Calculated properties

Task: estimate the one-shot HSE06 on r2SCAN+rVV10 orbitals and geometries result for a free-standing (011) film of 8 cation layers cut from polar orthorhombic (Pca21) Hf0.5Zr0.5O2 (polar axis c, Hf and Zr in alternate planes, with 1 H2O taken up on each face and 1 × (H⁺ taken off on the positive face and H⁺ added on the negative face) per 37 Å² cell) (remark: not checked against measurements; rough, as the bare film leaves this phase).
Answer: energy change from the bare film (per cell, taking up H2O, negative if favorable) -2.239 eV

Q: What does r2SCAN on r2SCAN+rVV10 geometries give for a t-ZrO2 (100) slab in vacuum (P42/nmc, 8 cation layers) (hkl in the 3.6 × 3.6 × 5.2 Å cell setting, 1 HCl/37 Å² adsorbed on each face) (remark: not checked against measurements; rough, as the bare film leaves this phase)?
A: The energy change from the bare film (per HCl taken up, negative if favorable) is -1.802 eV.

Task: estimate the r2SCAN+rVV10 result for a free-standing HfO2 slab (parent phase: polar orthorhombic Pca21, orientation: (011), cation layers: 8) (polar axis along c, under -1.5% biaxial strain, 1 OH⁻ adsorbed on the positive surface and 1 H⁺ on the negative surface per 36 Å² cell) (remark: not checked against measurements; rough, as the bare film leaves this phase).
Answer: energy change from the bare film (per pair of charges put on the faces, taking up H2O, negative if favorable) -1.313 eV

Task: estimate the HSE06 on r2SCAN+rVV10 geometries result for an unsupported (0001) nanosheet of 2 cation layers taken from the wurtzite polymorph of AlN (P6_3mc) (2×2 cell, with 3 × (OH⁻ added on the positive face and H⁺ added on the negative face) per 33 Å² cell, faces named by its polarization as cut) (remark: not checked against measurements; the film left that phase as it relaxed, and what it became depends on the search; the phase may yet survive in DFT; rough, as the bare film leaves this phase).
Answer: energy change from the bare film (per pair of charges put on the faces, taking up H2O, negative if favorable) -2.045 eV